Computed values

rVV10 predicts that As3PSe6 (Pm) (remark: without LO-TO splitting) has a top optical phonon of 310 cm-1.

DFT-PBEsol predicts that orthorhombic Ni2MgCa2 (Immm) has a density of states within about 0.2 eV of the Fermi level of 0.489 states/eV per atom, a shear modulus (Hill average) of 27.24 GPa, a Young's modulus (Hill average) of 69.65 GPa, a Poisson's ratio (Hill average) of 0.278, a longitudinal speed of sound in a polycrystal of 4.941 km/s and a transverse speed of sound in a polycrystal of 2.738 km/s.

PET-OMAD-S (machine-learned potential) gives hexagonal Pd2La2GeAs (P-6m2) an energy of formation of -1.13 eV/atom.

DFT (r2SCAN) predicts that trigonal In3Pd2 (P-3m1) (+2.4% [0001] uniaxial strain) (remark: doubtful: the k-mesh, or the interpolation on it, may be too coarse; without LO-TO splitting) has a top optical phonon of 172 cm-1.

SCAN predicts that NbCu2 (Immm) has a density of states within about 0.2 eV of the Fermi level of 0.445 states/eV per atom and a mean Fermi velocity of 4.181 10⁵ m/s.

vdW-DF predicts that monoclinic MoCs2O2S2 (C2/c) (-3.6% (001) biaxial strain) has a calculated band gap of 2.10 eV.

PBEsol+SOC gives rhombohedral Sc2SbSe (R3m) a density of states within about 0.2 eV of the Fermi level of 0.673 states/eV per atom and a mean Fermi velocity of 2.843 10⁵ m/s.

r²SCAN+rVV10 predicts that CdHg3ZnTe5 (Imm2) (at 2 GPa) has a volume of 32.0 Å³/atom.

SevenNet-l3i5 (machine-learned potential) predicts that tetragonal Na2RbH2F (I4/mmm) has a lowest optical phonon at the zone centre (negative if imaginary) of -279.6 cm⁻¹.

DFT (r2SCAN) predicts that CsRbAu2Te2Se4 (C2) (-0.5% uniaxial strain along [100]) has a lowest optical phonon at the zone centre (negative if imaginary) of 13.67 cm⁻¹, a mean electronic relative permittivity of 6.479 and a long-wavelength refractive index (mean over directions) of 2.545.

DFT-PBEsol gives Lu2CrO6 (I-42m) (on the lattice of Lu2MoO6) a lowest optical phonon at the zone centre (negative if imaginary) of 75.34 cm⁻¹.

TASK predicts that trigonal Ga5InAs6 (P3m1) has a mean electron mass of 0.06 m_e.